formula	symmetry	system	theory	remark	result
wurtzite ZnO	P63mc	interstitial Ni, charge +2, 2 unpaired electrons, no free-carrier scattering, 1e20 defects/cm³	PBEsol (partly with r2SCAN force constants) + T-matrix and Boltzmann transport	the same calculation in r2SCAN missed its lab check on dopants that give free carriers; the defect's scattering is probably a little low; leaves out scattering by the defect's spin or reorientation; the longest shear waves are probably too slow	mode-averaged phonon-defect scattering rate at 0.5 THz with only the interatomic force constants (IFCs) perturbed 0.027 ns⁻¹; mode-averaged phonon-defect scattering rate at 1 THz with only the interatomic force constants (IFCs) perturbed 0.47 ns⁻¹
Au (gold)	Fm-3m, no. 225	freestanding 0.71 nm (111) film, thickness: 3 atomic layers, top-side adsorbate: ordered O at 6.8 atoms/nm², temperature: 300 K, transport direction: [1-21]	PBEsol + non-self-consistent spin-orbit coupling on rescaled r2SCAN geometries	not checked against measurements; partly reconstructed from the ideal cut	conductance per unit width in the ballistic limit (Fermi energy shifted by -0.2 eV) 4.90 G₀/nm; conductance per unit width in the ballistic limit (Fermi energy shifted by -0.1 eV) 4.96 G₀/nm; conductance per unit width in the ballistic limit (Fermi energy shifted by +0.1 eV) 5.18 G₀/nm; conductance per unit width in the ballistic limit (Fermi energy shifted by +0.2 eV) 5.32 G₀/nm
In-Ga-Zn oxide (amorphous, 2:1:3 metal atomic ratio)	-	O atom (bonded to 2 In and 1 Zn at 1.95 to 2.12 Å), quenched structure 3, no defects	DFT (r2SCAN)	such values missed their lab check; a learned potential made the glass	C_Q(¹⁷O) 4.80 MHz; ηQ 0.62
bare MgO(100) surface	-	N atom (bonded to 2 C and W, and to Mg of the surface; one of 2 alike) of intact adsorbed W(NtBu)2(NMe2)2, adsorption density 0.57 nm⁻²	HSE06 ΔSCF on r2SCAN+rVV10 geometries	not checked against measurements	core-level N 1s binding-energy shift relative to N bonded to 2 C and W in gaseous W(NtBu)2(NMe2)2 -0.95 eV
Cu (copper)	Fm-3m, no. 225	freestanding 1.14 nm (110) film, thickness: 9 atomic layers, adsorbate: F (ordered, top side only), coverage: 5.5 atoms/nm²	DFT (r2SCAN)	-	DOS(EF) normalised by the number of atoms in the conductor 0.309 states/(eV atom)
wurtzite gallium nitride	-	Cd–Mn defect pair (Cd_{Ga}–Mn_{Ga}), charge +1, spin 1, about Cs symmetry, nucleus: Ga with 4 N at 1.92 to 2.03 Å, 3.2 Å from the atom with the most spin, mean of 2 alike	PBEsol on HSE06 geometries	the isotropic part lacks core polarization	gallium-69 contact hyperfine constant 28.8 MHz; ⁶⁹Ga anisotropic hyperfine parameter b (A∥ = a + 2b) 2.56 MHz
heavily lead-doped β-Ga2O3 (C2/m) with dopants occupying 4.17% of the gallium sites (1.6×10²¹ atoms/cm³)	-	neutral dopant in a periodic supercell, site coordinated by 6 O, undoped r2SCAN lattice parameters, Cs site symmetry, without SOC	HSE06 on r2SCAN geometries	not checked against measurements	calculated undoped host band gap 4.149 eV
In-Ga-Zn oxide (amorphous, 10:1:1 metal atomic ratio)	-	O atom (bonded to 3 In at 2.04 to 2.11 Å), quenched structure 6, no defects	HSE06 on r2SCAN geometries	such values missed their lab check; a learned potential made the glass	C_Q(¹⁷O) 5.80 MHz
the fourth transition state in the aqueous cleavage of the Si-N bond of Si(NH2)F2-N(SiH3)2 (a cluster model of silicon nitride) by water (helped by NH3)	-	3 further explicit waters, etchant at 1 mol/L, associative path; at this point: Si-O forms	B3LYP-D4/C-PCM	-	Si–N_LG distance (LG: leaving group) 1.766 Å; imaginary frequency (absolute value) 48 1/cm; Si···O distance for the bond being formed 2.550 Å; angle θ between the incipient bond and the bond to the leaving group (LG) 175 °
Si(100)-(2×1)-H with singly H-terminated dimer atoms	-	reaction Si-H* + Mn(iPr-amd)2 → Si-Mn(iPr-amd)* + HiPr-amd (ligand exchange on a hydrogen-ended surface; iPr-amd = N,N'-diisopropylacetamidinato), 1.18 nm² supercell	rev-vdW-DF2//r2SCAN+rVV10	not checked against measurements; crowded by its periodic images	barrier height referenced to the adsorbed state 0.45 eV; TS energy vs. separated reactants -0.26 eV; reverse barrier height with respect to the products in their adsorbed state 0.76 eV
amorphous SiO2 (densified)	-	reaction Si-O + H2 → Si-H + H-O of one molecule with one Si-O bond, for cleavage of one 1.65 Å bond selected for a low transition-state energy, where the attacked Si has 4 O neighbors and the departing O has 2 Si neighbors, with an Si–O–Si angle of 123°	r2SCAN+rVV10	barely checked against measurements; the glass is a bond-switching model; probably about 0.2 eV too low, to judge by coupled cluster on molecules	saddle-point energy (isolated molecule + pristine glass taken as zero) 1.73 eV; activation energy Ea from the lowest-energy pre-reaction state at the bond 1.68 eV
monoclinic zirconia	-	Zr-site In, charge +1, spin 1, about C1 symmetry, nucleus: O with 2 Zr at 2.08 to 2.13 Å and 1 O at 2.32 Å, 2.98 Å from the atom with the most spin	PBEsol on HSE06 geometries	a lower, rearranged state exists	a_iso(¹⁷O) -12.9 MHz; ¹⁷O anisotropic hfi parameter (A∥ − a)/2 -37.4 MHz; e²qQ/h for ¹⁷O -8.39 MHz; site spin magnetisation (Voronoi-cell integration) 0.538 electrons
rutile germanium dioxide	P42/mnm, no. 136	Ge-site Cr, charge +1, spin 1/2, about D2h symmetry, nucleus: Cr with 6 O at 1.84 to 1.88 Å, part of the defect and with the most spin	PBEsol on HSE06 geometries	not checked against measurements	eQV_zz/h at the ⁵³Cr nucleus -34.2 MHz
wurtzite aluminum nitride	P63mc, no. 186	Be–Zn defect pair (Be_{Al}–Zn_{Al}), charge -1, spin 1/2, about Cs symmetry, nucleus: N with 4 Al at 1.88 to 1.90 Å, 2.92 Å from the atom with the most spin, mean of 2 alike	PBEsol on HSE06 geometries	-	a_iso(¹⁴N) 1.57 MHz; axial part b of the ¹⁴N hyperfine interaction (A∥ = a_iso + 2b) 1.87 MHz; quadrupolar coupling constant CQ for nitrogen-14 0.17 MHz; site spin magnetisation (Voronoi-cell integration) 0.034 electrons
InAl3P4	P-43m	Ge on P's site, an ordered alloy	r2SCAN with HSE06 band edges	this method missed its lab check on levels	ZPL of the conduction-band-to-defect transition (initial charge state 0) 1.55 eV; reorganisation energy λ for electron capture by a centre of charge 0 0.27 eV; average phonon energy ⟨ħω⟩ for electron trapping at a defect of charge 0 33 meV; HR factor S, lower limit (e⁻ capture, charge state 0) 8.0; classical barrier for nonradiative electron capture in the 0 charge state 1.55 eV; free-to-bound emission linewidth at 300 K (electron capture in charge state 0) 0.29 eV
Ru(CO)4 adsorbed on Al/Ru-terminated RuAl(110)	-	-	rev-vdW-DF2	this method missed its lab check on binding energies; a bond is so stretched that an adsorbate may be little more than its pieces; a ligand is bound by another atom than usual	Gibbs adsorption energy within the harmonic approximation at 200 °C and 10 Pa -3.72 eV; Gibbs adsorption energy within the harmonic approximation at 300 °C and 10 Pa -3.38 eV; Gibbs adsorption energy within the harmonic approximation at 400 °C and 10 Pa -3.04 eV